compound, space group, system, functional, remark, result
ordered Ga0.25Al0.75P, P-43m, "substitutional Te impurity at the P site, an ordered alloy", r2SCAN with HSE06 band edges, a further charge may be stable; this method missed its lab check, maximum stable charge state 1 e; lowest stable net charge 0.00 e
B-Ta2O5, -, substitutional Sb impurity at the Ta site, DD-RSH-CAM, a further charge may be stable, maximum stable charge state 1 e
hexagonal La2O3, -, substitutional Au impurity at the La site, DD-RSH-CAM, a further charge may be stable; the carriers may be the host's own; a charge may not be stable, maximum stable charge state 4 e
ordered Mg0.5Zn0.5Se, P-4m2, "Al at an interstitial site, an ordered alloy", r2SCAN+rVV10 with HSE06 band edges, a lower state may be missing, maximum stable charge state 3 e; lowest stable net charge -1 e
Ga7AlAs8, F-43m, "Ge on Ga's site, an ordered alloy, on the 4a site with 4 As neighbours at a mean 2.46 Å", r2SCAN with HSE06 band edges, this method missed its lab check, maximum stable charge state 1 e; lowest stable net charge 0.00 e
1T-HfS2, P-3m1, Ru at an interstitial site, HSE06, a lower state may be missing; a further charge may be stable; this method missed its lab check, maximum stable charge state 2 e
ordered Mg0.25Zn0.75Se, P-43m, "substitutional Ge impurity at the Zn site, an ordered alloy", r2SCAN with HSE06 band edges, -, maximum stable charge state 2 e; lowest stable net charge 0.00 e
2H-MoTe2, P6_3/mmc, substitutional Sn impurity at the Mo site, HSE06, -, maximum stable charge state 1 e
ordered Ga0.5Al0.5Sb, P-4m2, "substitutional Sn impurity at the Al site, an ordered alloy", DD-RSH-CAM, this method missed its lab check, maximum stable charge state 1 e; lowest stable net charge 0.00 e
CdTe, -, Pd at an interstitial site, DD-RSH-CAM, a lower state may be missing; a further charge may be stable; this method missed its lab check, maximum stable charge state 1 e; lowest stable net charge 0.00 e
ordered Hf0.5Zr0.5O2, Cmmm, substitutional Gd impurity at the Zr site, r2SCAN with HSE06 band edges, this method missed its lab check, maximum stable charge state 1 e
Si2CN4, Aea2, Co on C's site, r2SCAN with HSE06 band edges, this method missed its lab check, maximum stable charge state 1 e